Relaxed structures from a DFT study of the gas-phase silylation GaF3 + Si2Cl6 → Ga(SiCl3)F2 + SiCl3F

They can include metastable forms and fragments. Learned potentials proposed many of the starting structures.

A free molecule (3 Cl, 2 F, 1 Ga and 1 Si atoms, singlet), relaxed in ωB97X-D3(BJ):
7
pbc="F F F"
Ga -0.798 0.63 -0.912
Cl 0.657 0.639 2.356
Si 0.582 -0.476 0.662
Cl 2.452 -0.682 -0.094
Cl -0.169 -2.306 1.095
F -2.468 0.221 -1.219
F -0.255 1.974 -1.888

The products' complex (6 Cl, 3 F, 1 Ga and 2 Si atoms, singlet), relaxed in ωB97X-D3(BJ):
12
pbc="F F F"
Ga 0.032 -1.334 0.788
F -1.246 -2.289 1.508
F -1.189 0.549 0.629
F 1.003 -0.494 1.992
Cl 1.197 2.055 -0.108
Si -0.613 2.058 0.747
Cl -1.898 3.208 -0.272
Cl -0.556 2.546 2.68
Si 0.683 -1.537 -1.479
Cl 0.396 -3.435 -2.143
Cl -0.449 -0.276 -2.612
Cl 2.641 -1.051 -1.73

The reactants' complex (6 Cl, 3 F, 1 Ga and 2 Si atoms, singlet), relaxed in ωB97X-D3(BJ):
12
pbc="F F F"
Ga -2.098 -0.188 -1.098
F -1.273 1.01 -0.09
F -3.581 -0.833 -0.453
F -1.873 -0.09 -2.821
Cl 1.282 1.071 -1.878
Si 1.604 1.024 0.115
Cl 1.042 2.721 1.044
Cl 3.593 0.756 0.432
Si 0.562 -0.845 1.039
Cl -0.697 -0.504 2.567
Cl 1.94 -2.216 1.604
Cl -0.501 -1.905 -0.462
